| compound | method | remark | adsorption energy relative to the free atom (negative = bound) [eV] |
|---|---|---|---|
| isolated Pt adatom on strained Co(0001) (in-plane εxx = εyy = −1.5%) | RPBE | the same calculation in r2SCAN+rVV10 missed its lab check on metal adatoms | -4.348 |
| a single Al adatom on Au(111) under 1.5% of biaxial tension | RPBE | the same calculation in r2SCAN+rVV10 missed its lab check on metal adatoms; the adatom is metastable, as it's lower once it enters or rearranges the surface | -3.069 |
| tungsten adatom on magnesium (0001) | RPBE | the same calculation in r2SCAN+rVV10 missed its lab check on metal adatoms; the adatom is metastable, as it's lower once it enters or rearranges the surface | -2.169 |
| a single W adatom on Ta(110) with Pb in a quarter of its top layer | DFT (PBEsol) | the same calculation in r2SCAN+rVV10 missed its lab check on metal adatoms; the adatom is metastable, as it's lower once it enters or rearranges the surface; the added element's arrangement is assumed | -6.410 |
| isolated Al adatom on strained Cu(100) (in-plane εxx = εyy = −1.5%) | DFT (PBEsol) | the same calculation in r2SCAN+rVV10 missed its lab check on metal adatoms | -3.805 |
| isolated Zn adatom on fully H-terminated diamond(111), one H per top C atom | HSE06+D3(BJ)//r²SCAN+rVV10 | the same calculation in r2SCAN+rVV10 missed its lab check on metal adatoms | -0.229 |
| single Si adatom on clean α-Al2O3(0001) | rev-vdW-DF2 | not checked against measurements | -2.600 |
| isolated W adatom on Mo(110) whose top layer contains Pb at a fraction of 1/4 | RPBE | the same calculation in r2SCAN+rVV10 missed its lab check on metal adatoms; the adatom is metastable, as it's lower once it enters or rearranges the surface; the added element's arrangement is assumed | -5.232 |
| individual Y atom on an uncovered GaN(10-10) substrate | HSE06+D3(BJ)//r²SCAN+rVV10 | the same calculation in r2SCAN+rVV10 missed its lab check on metal adatoms; the adatom is metastable, as it's lower once it enters or rearranges the surface | -4.910 |
| single Pd atom adsorbed on Si(111) with a monolayer of F (one atop each top-layer Si atom) | HSE06+D3(BJ)//r²SCAN+rVV10 | the same calculation in r2SCAN+rVV10 missed its lab check on metal adatoms; the adatom is metastable, as it's lower once it enters or rearranges the surface; it lies within the top layers, so is no ordinary adatom; an idealized termination | -3.087 |
| a single F adatom on Rh(110) | RPBE | not checked against measurements | -3.616 |
| single In adatom on 1L-MoSe2 | HSE06+D3(BJ)//r²SCAN+rVV10 | the same calculation in r2SCAN+rVV10 missed its lab check on metal adatoms; D3's coefficients switch near this geometry | -1.487 |
| single Al adatom on 1L-WSe2 | rev-vdW-DF2 | the same calculation in r2SCAN+rVV10 missed its lab check on metal adatoms; the program warned about an electronic state | -1.072 |
| gallium adatom on silver (111) | r²SCAN+rVV10 | this method missed its lab check on metal adatoms | -2.402 |
| osmium adatom on iridium (111) | RPBE | the same calculation in r2SCAN+rVV10 missed its lab check on metal adatoms; functionals disagree on its spin | -5.061 |
| isolated Zn adatom on clean wurtzite ZnO(10-10) | r²SCAN+rVV10 | this method missed its lab check on metal adatoms | -1.090 |
| fluorine adatom on niobium (100) | RPBE | not checked against measurements | -5.546 |
| a single Zn adatom on bare ZrN(100) | r²SCAN+rVV10 | this method missed its lab check on metal adatoms; the program warned about an electronic state | -0.910 |
| individual Ge atom on an uncovered AlN(10-10) substrate | HSE06+D3(BJ)//r²SCAN+rVV10 | not checked against measurements | -3.008 |
| single Cl adatom on 1L-WS2 | HSE06+D3(BJ)//r²SCAN+rVV10 | not checked against measurements | -0.777 |
| single B adatom on bare CoSi2(111), ending in a Si-Co-Si trilayer | rev-vdW-DF2 | not checked against measurements; it lies within the top layers, so is no ordinary adatom | -5.800 |
| isolated Ni adatom on strained Pt(111) (in-plane εxx = εyy = −3%) | DFT (PBEsol) | the same calculation in r2SCAN+rVV10 missed its lab check on metal adatoms | -4.285 |
| individual Pb atom on an uncovered TiN(100) substrate | r²SCAN+rVV10 | this method missed its lab check on metal adatoms; the program warned about an electronic state | -2.535 |
| palladium adatom on zinc (0001) | DFT (PBEsol) | the same calculation in r2SCAN+rVV10 missed its lab check on metal adatoms | -3.456 |
| one Zr atom adsorbed on θ-TaN(0001) with NH occupying every site of the next N layer | RPBE | the same calculation in r2SCAN+rVV10 missed its lab check on metal adatoms; it has partly or wholly broken a bond of the surface; an idealized termination | -6.806 |
| a single Re adatom on Hf(0001) | DFT (PBEsol) | the same calculation in r2SCAN+rVV10 missed its lab check on metal adatoms | -6.929 |
| vanadium adatom on aluminum (100) | r²SCAN+rVV10 | this method missed its lab check on metal adatoms | -3.402 |
| individual W atom on an uncovered TaC(100) substrate | RPBE | the same calculation in r2SCAN+rVV10 missed its lab check on metal adatoms | -3.988 |
| adsorbed Mo monomer on ML 1T-SnS2 | r²SCAN+rVV10 | this method missed its lab check on metal adatoms | -4.350 |
| manganese adatom on titanium (0001) | RPBE | the same calculation in r2SCAN+rVV10 missed its lab check on metal adatoms; functionals disagree on its spin | -2.788 |